Computed values

KBrI2 [P6_3/mmc, no. 194]
functional: r2SCAN+D3(BJ)
harmonic mean of the directional hole effective masses: 1.629 m0

BiInSb2Se6 [R3m]
functional: rVV10
remark: doubtful: the gap is so narrow that the bands may be inverted
harmonic mean of the directional hole effective masses: 0.239 m0